Formula	Case	Theory	Remark	Calculated shift in bandgap energy from the undoped to the doped crystal (host-like band edges) [eV]
2H-phase MoS2 (P63/mmc) with 6.25% substitution of Se for S (dopant density 2.3×10²¹ cm⁻³)	ordered uncharged dopants in a bulk layered crystal, r2SCAN+rVV10-optimized lattice of the undoped material, spin-orbit effects ignored	TASK on r2SCAN+rVV10 geometries	the same calculation in HSE06 missed its lab check; other states lie between the host-like edges; the band edge that is followed isn't the host's outermost in this method	-0.027
GaSb:Ca (F-43m, N_Ca = 5.5×10²⁰ cm⁻³, 3.12% of Ga sites)	neutral dopant array, unrelaxed cell (undoped r2SCAN+rVV10 lattice), site symmetry 3m, SOC off	r2SCAN	the same calculation in HSE06 missed its lab check; another form is close in energy, and other methods may prefer it	-0.020